Formula; System; Method; Remark; Island binding energy per atom with respect to well-separated adatoms (> 0 if bound) [eV]
a 2-atom Ti cluster on hydroxylated α-Al2O3(0001), with 15.3 bridging OH per nm²; lowest form found, including any reaction with the surface; r2SCAN+rVV10; "this method missed its lab check; includes the adatoms' reaction with the surface's H; it reacts with the surface, and a lower structure may well be missing"; -1.44